Calculated properties

Calculations on the aqueous oxidation of the Ge-Sn bond of GeF3-SnH3 (a cluster model of GeSn) by HO2⁻ (3 further explicit waters, etchant at 1 mol/L, an alternative to the lowest path found, multistep oxidation) with LC-ωPBE-D3(BJ)/SMD//B3LYP-D4 (remark: this method missed its lab check; rough, as a constrained structure stands in for a saddle) yield a Gibbs energy barrier at 25 °C (largest rise from the reactants or any minimum reached first) of 105.7 kJ/mol.

Calculations on BP (F-43m) with C on 1.56% of the P sites (6.7×10²⁰ cm⁻³) (periodic array of neutral dopants, at the undoped r2SCAN lattice) with r²SCAN (remark: not checked against measurements) yield a mean linear lattice strain if the cell were freed of -0.250 %, a linear lattice strain per dopant density of -3.74 Å³ and a computed change in the band gap from the dopants' lattice strain alone of -0.010 eV.

Calculations on V_W-V_Si divacancy in tetragonal tungsten disilicide (space group I4/mmm, tetragonal) with PBEsol (remark: the same calculation in r2SCAN missed its lab check on diffusion in compounds; a lower path may exist; may not be converged with the cell's size) yield an activation energy of diffusion, formation plus migration (in the basal plane, stoichiometric crystal at 300 °C) of 7.64 eV and an activation energy of diffusion, formation plus migration (along c, stoichiometric crystal at 300 °C) of 9.11 eV.

With rev-vdW-DF2, we obtain for H adatom on F-precovered (5.7 per nm²), Si-terminated PtSi(011) (axes b < a < c) (slab area 1.58 × 10⁻¹⁴ cm² per cell) (remark: this method missed its lab check on clean surfaces; the surface itself rearranges; the layer rearranges into a lower form than its reference; an adsorbed state may be short-lived) a formation energy (against H2(g)) of 0.06 eV and a change in adsorption energy from the clean surface (positive if weaker) of 0.70 eV.

With PBEsol on HSE06 geometries, we obtain for an O vacancy (charge +2; 1.0 Å into the amorphous InGaZn4O7 from the interface; nearest its centre are Zn at 2.1 Å, O at 2.6 Å and O at 2.8 Å) in a stack of a-Al2O3 on a-InGaZn4O7 (remark: atoms' shifts narrowly missed their lab check; one small model of the interface; includes a wider rearrangement of the stack) an initial-state Zn 2p binding-energy shift caused by the defect (one atom 2.1 Å from the defect's centre) of 0.90 eV, an initial-state O 1s binding-energy shift caused by the defect (one atom 2.6 Å from the defect's centre) of 0.99 eV, an initial-state O 1s binding-energy shift caused by the defect (one atom 2.8 Å from the defect's centre) of 0.59 eV, an initial-state O 1s binding-energy shift caused by the defect (one atom 2.9 Å from the defect's centre, the lower in value of 2 sorts there) of -0.04 eV, an initial-state O 1s binding-energy shift caused by the defect (one atom 2.9 Å from the defect's centre, the higher in value of 2 sorts there) of 0.13 eV and an initial-state Ga 2p binding-energy shift caused by the defect (one atom 3.0 Å from the defect's centre) of 0.04 eV.

Calculations on N2 adsorbed on Cl-precovered Rh(111) with 6.0 Cl atoms per nm² (slab area 1.01 × 10⁻¹⁴ cm² per cell) with rev-vdW-DF2 yield a net Bader charge on the adsorbate of -0.15 e, a work function change on adsorption of 0.12 eV and a highest harmonic wavenumber of the adsorbate of 2168 cm-1.

Calculations on the Al-O cleavage reaction in the wet etch of Al silicate by aqueous HF2⁻ (model cluster Al(OH)2(H2O)-OSi(OH)3) (3 extra explicit H2O, [etchant] = 1 M, incoming ligand coordinates to the metal first) with DLPNO-CCSD(T)/CBS//B3LYP-D4 plus ωB97M-V/SMD solvation (remark: this method missed its lab check; includes the metal's uptake of water; the metal may hold too few waters; forms with a further bridge, which can be much lower, were left out) yield a Gibbs energy of the reactant complex relative to the separated reactants (25 °C) of -16.3 kJ/mol.

With PBEsol ΔSCF on r²SCAN geometries, we obtain for P on Si's site next to P on Si's site in Si2N2O (space group Cmc21) (charge -2, atom: N with 1 P at 1.53 Å and 1 Si at 1.65 Å, 1.5 Å from the defect) (remark: such values missed their lab check) a core-level N 1s binding-energy shift (relative to the perfect crystal) of -2.45 eV.

Calculations on SiH3N(CH3)2 on Si-terminated C54 TiSi2(111) with preadsorbed CH3CH(CH3)O (4.4 nm⁻²) (slab area 1.36 × 10⁻¹⁴ cm² per cell) with r²SCAN+rVV10//rev-vdW-DF2 (remark: the same calculation in rev-vdW-DF2 missed its lab check on clean surfaces; the surface itself rearranges; the layer rearranges into a lower form than its reference; an adsorbed state may be short-lived; it may split as it lands; the search may have missed a lower arrangement of the layer) yield an adsorption energy (negative if bound) of -0.33 eV.

With PBEsol on HSE06 geometries, we obtain for the (Si_Al–Y_Al) defect complex in alpha-alumina (space group R-3c, rhombohedral) (charge 0, spin 1/2, about C3 symmetry, nucleus: O with 1 Si at 1.71 Å and 3 Al at 1.90 to 2.11 Å, 1.71 Å from the atom with the most spin, mean of 3 alike) (remark: this charge is never the stable one; the sign means little, as η is near 1) a quadrupole coupling eQVzz/h of ¹⁷O of -3.09 MHz.

With r²SCAN + T-matrix and Boltzmann transport, we obtain for K on C's site in 4H-SiC (space group P63mc) (4H polytype, hexagonal (h) C site, charge +1, 2 unpaired electrons, no free-carrier scattering, averaged over directions) (remark: this method missed its lab check on dopants that give free carriers; the defect's scattering is probably a little low; leaves out scattering by the defect's spin or reorientation) a lattice thermal conductivity at 300 K (1e17 defects/cm³) of 425 W/(m K), a lattice thermal conductivity at 300 K (1e18 defects/cm³) of 402 W/(m K), a lattice thermal conductivity at 300 K (1e19 defects/cm³) of 321 W/(m K) and a lattice thermal conductivity at 300 K (1e20 defects/cm³) of 173 W/(m K).

Calculations on Ti on Sb's site in orthorhombic Sb2Se3 (space group Pnma) (on the 4c site with 5 Se neighbours at a mean 2.84 Å, in the growth that favours it most, with chemical potentials relative to the elements of -2.97 eV for Ti and 0 eV for Sb) with r²SCAN+rVV10 with HSE06 band edges (remark: a lower state may be missing; not checked against measurements) yield a formation energy with Fermi level at valence band top (charge +1) of -0.04 eV, a formation energy with Fermi level at valence band top (charge 0) of 1.12 eV, a formation energy with Fermi level at valence band top (charge -2) of 3.59 eV and a formation energy with Fermi level in mid gap of 0.67 eV.

With harmonic transition-state theory on RPBE//rev-vdW-DF2, we obtain for H2* → 2 H* on aluminum/scandium-terminated Al3Sc(111) precovered with 8.6 CH3* per square nanometre (slab area 1.16 × 10⁻¹⁴ cm² per cell) a log10 of the forward rate constant in s⁻¹ (200 °C) of 2.2, a log10 of the forward rate constant in s⁻¹ (300 °C) of 3.5, a log10 of the forward rate constant in s⁻¹ (400 °C) of 4.4, a log10 of the backward rate constant in s⁻¹ (300 °C, per site at unit coverages) of 1.8 and a log10 of the reaction probability per collision from the gas (300 °C, if the layer doesn't block it) of -8.7.

With r²SCAN+rVV10, we obtain for Ca/W co-substituted Pca2₁ Hf0.5Zr0.5O2 (Ca on 3.12% of cation sites, W on 3.12% of cation sites) (stress-free, one Hf15Zr15CaWO64 SQS, most favourable unconstrained ferroelectric reversal path identified in a cell of 32 f.u.) (remark: not checked against measurements) a switching barrier of 34.7 meV per formula unit.

Calculations on W(CO)6 adsorbed on a freestanding MoS2 monolayer with one S vacancy per 16 top-layer S sites (non-dissociative adsorption, θ = 0.72 nm⁻²) with ωB97M-V//r²SCAN+rVV10 (remark: not checked against measurements; at best metastable, as a reacted form is lower in r2SCAN+rVV10) yield an adsorption energy (negative if bound) of -0.55 eV.

With r²SCAN, we obtain for Pt_i migration in trigonal diniobium nitride (space group P-31m, trigonal) a Bader charge of Pt (in the lowest state) of -1.19 e, a magnetic moment of Pt (in the lowest state) of 0 μB, a relaxation volume (in the lowest state) of 18.3 Å³, a shortest Pt-Nb distance (in the lowest state) of 2.45 Å and a shortest Pt-N distance (in the lowest state) of 2.66 Å.

With HSE06, we obtain for Ca on Al's site next to Hf on Al's site in wurtzite AlN (space group P63mc) (in its lowest form at each charge) (remark: not checked against measurements) a lowest principal value of the elastic dipole (positive if it expands the crystal) (charge +1, Fermi level at the valence band top) of 24.2 eV, a middle principal value of the elastic dipole (positive if it expands the crystal) (charge +1, Fermi level at the valence band top) of 25.5 eV and a highest principal value of the elastic dipole (positive if it expands the crystal) (charge +1, Fermi level at the valence band top) of 28.3 eV.

With optB86b-vdW on r²SCAN geometries, we obtain for solute Ag atoms in tetragonal iridium oxide (space group P4_2/mnm, tetragonal) (chemical-potential range limited by precipitation of the pure elements or by vacancies forming spontaneously, without other compounds as competing phases) (remark: the same calculation in r2SCAN missed its lab check; this route is in doubt) an equilibrium activation energy of diffusion by Ir vacancies, from its most stable site (Ir-rich) of 7.38 eV and an equilibrium activation energy of diffusion by Ir vacancies, from its most stable site (O-rich) of 4.55 eV.

With RPBE//rev-vdW-DF2, we obtain for CHOH on Ir(111) at an initial Cp coverage of 1.9 nm⁻² (slab area 1.61 × 10⁻¹⁴ cm² per cell) (remark: the same calculation in rev-vdW-DF2 missed its lab check on clean surfaces; the layer has a lower arrangement that the search missed; the clean surface's cell may differ in width) a change in adsorption energy from the clean surface (positive if weaker) of 0.36 eV.

Calculations on Ca on Ga's site next to Mn on Ga's site in wurtzite GaN (space group P63mc) (charge +1, spin 1, about Cs symmetry, nucleus: Ga with 4 N at 1.93 to 2.07 Å, 3.17 Å from the atom with the most spin) with DD-PBE0 on HSE06 geometries (remark: the isotropic part lacks core polarization) yield an isotropic ⁶⁹Ga hyperfine coupling a of 22.8 MHz and an axial ⁶⁹Ga hyperfine coupling b (A∥ = a + 2b) of 1.62 MHz.

With PBEsol, we obtain for atomic N_ads on the (110) face of cubic ruthenium aluminide (space group Pm-3m, cubic) (stepped (5 4 -1) surface without reconstruction, 10.9 Å terraces, step edges parallel to [1-11], one N for every 10.3 Å of step, at the terrace center and 2-fold coordinated by terrace Ru) a height above the unrelaxed terrace of 1.07 Å, a shortest N-Ru distance (the lower of its 2 distinct values) of 1.84 Å and a shortest N-Ru distance (the higher of its 2 distinct values) of 1.85 Å.

With ωB97M-V/SMD//B3LYP-D4 with no outer waters, we obtain for the neutral complex [Zr(C4H4O5)(OH)2(H2O)2] in water (distorted pentagonal bipyramidal, singlet, ligand bound by 1 alcohol OH and 2 carboxyl O, protonated at coordinated alcohol O; ligand, in any protonation state: L-malate) a lowest Wiberg bond order from Zr to the ligand's carboxyl O of 0.47, a highest Wiberg bond order from Zr to the ligand's carboxyl O of 0.49, a Wiberg bond order from Zr to the ligand's alcohol OH of 0.29, a lowest Wiberg bond order from Zr to hydroxide of 0.83, a highest Wiberg bond order from Zr to hydroxide of 0.89 and a lowest Wiberg bond order from Zr to water of 0.29.

With r²SCAN on HSE06 geometries, we obtain for Ir_Ti in tetragonal strontium titanate (space group I4/mcm, tetragonal) (charge +1, spin 1, about C1 symmetry, nucleus: O with 1 Ir at 1.89 Å, 1 Ti at 2.11 Å and 3 Sr at 2.68 to 2.79 Å, 1.89 Å from the atom with the most spin) (remark: some of the distortion may be the host's own) a quadrupole coupling eQVzz/h of ¹⁷O of -3.86 MHz and a net spin on the atom (in its Voronoi cell) of 0.264 electrons.

Calculations on an O atom (bonded to 3 In and 1 Zn; 3.49 Å from the defect) at interstitial H (charge -1; as a hydroxyl; nearest metals Zn at 2.4 Å, Zn at 2.4 Å, Ga at 2.8 Å, In at 2.9 Å and Ga at 3.0 Å) in amorphous multicomponent oxide with In, Ga and Zn cations in a mole ratio of 2:1:1 with r²SCAN (remark: such values missed their lab check; a learned potential made the glass; it may ionize in a larger cell; metals trap two of the electrons, and in HSE06 such forms are almost never as stable as charge +1) yield a quadrupole coupling C_Q of ¹⁷O of -0.80 MHz and a field-gradient asymmetry η of 0.55.

Calculations on H at an interstitial site in amorphous In-Ga-Zn oxide (In:Ga:Zn = 2:3:1 at. ratio) (mean over 4 sites with 3 In around the hydroxyl's O, Fermi level at the conduction band minimum, against ½H2) with HSE06 (remark: a learned potential made the glass; not checked against measurements) yield a formation energy (charge +1) of -0.51 eV.

With LAK on r²SCAN geometries, we obtain for an O atom (bonded to 3 In and 1 Ga; 2.53 Å from the defect) at an O vacancy (charge +2; the missing O was bonded to 3 In and 1 Ga; nearest metals In at 2.0 Å, In at 2.1 Å, Ga at 2.3 Å, In at 2.5 Å and Ga at 3.3 Å) in amorphous In-Ga mixed oxide with a molar In-to-Ga ratio of 1:1 (remark: such values missed their lab check; a learned potential made the glass) a quadrupole coupling C_Q of ¹⁷O of -2.48 MHz.

Calculations on a C atom (in C4H12HfN2; bonded to 3 H and N; one of 4 alike) of the adsorbed product of the step O-H* + O-Hf(NMe2)3* → (O)2Hf(NMe2)2* + HNMe2 (earlier: Hf(NMe2)4 binds at O-H and loses NMe2 as HNMe2) on hydroxylated m-HfO2(-111) with terminal and bridging OH coverages of 2.3 and 2.3 nm⁻² (adsorbed at an areal density of 0.76/nm²) with HSE06 ΔSCF on r²SCAN+rVV10 geometries (remark: not checked against measurements; the product may have lower forms) yield a core-level C 1s binding-energy shift (relative to C bonded to 3 H and N in gaseous Hf(NMe2)4, a mean over 8 such atoms) of -0.46 eV.

Calculations on a single Sb adatom at a close-packed step of Au(100) with PBEsol (remark: not checked against measurements) yield an adsorption energy at the step's foot, from the free atom (negative if bound) of -4.122 eV.

Calculations on a Pca2_1 ZrO2 (101) slab in vacuum (8 cation layers) (polar c axis, 3 NH substituting for O per face in a 37 Å² surface cell) with one-shot HSE06 on r²SCAN+rVV10 orbitals and geometries (remark: not checked against measurements; it may have no barrier to the lower form; sensitive to the arrangement of H; only metastable; the k-mesh can miss a band edge) yield an ionisation energy (polarization's positive face) of 4.60 eV, an ionisation energy (polarization's negative face) of 6.14 eV, an electron affinity (polarization's positive face) of 0.80 eV, an electron affinity (polarization's negative face) of 2.33 eV and a computed band gap (counting any surface states) of 3.81 eV.

Calculations on the band of the antisymmetric Si-O stretch of O bonded to two Si (one mode per cell) at the reacting site before the step O-SiMe3* + GaMe3 → O-GaMe2* + SiMe4 (earlier: SiMe3(NMe2) binds at O-H and loses NMe2 as HNMe2) on α-cristobalite SiO2(101) surface with 4.9 single silanol groups per nm² (computational cell 1.6 nm² in area) with r²SCAN+rVV10 yield a mean length of the stretching bonds of 1.626 Å and a Cartesian force constant between the bond's two atoms (along the bond) of 25.6 eV/Å².

With rev-vdW-DF2, we obtain for an ordered monolayer of C6H6O (R-OH → RO* + ½ H2, R = phenyl) on adsorbate-free Ag(111) surface (molecules packed at 3.97 per nm², 2 to a cell) (remark: this kind of calculation missed its lab check) a monolayer thickness (from the uncoated surface's top atom to the molecules', not counting H) of 4.9 Å.

With HSE06-D3(BJ)//r²SCAN+rVV10, we obtain for the reaction Si2H5* → SiH(SiH3)* + H* (decomposition of an adsorbed fragment; the group's H moves to a surface Ge atom that is bonded to its site, and its Si atom bonds to a surface Ge atom that is bonded to its site) at neighbouring atoms of two dimers in one row (Ge-Si2H5 and Ge-H) on (001)-(2×1) surface of Ge, clean away from the reaction site (slab model with a 2.56 nm² lateral cell) (remark: r2SCAN+rVV10 missed its lab check on barriers; a state with two lone dangling bonds may have a lower, spin-polarized form) an activation barrier (from the start of the path) of 0.70 eV and a reverse barrier of 0.51 eV.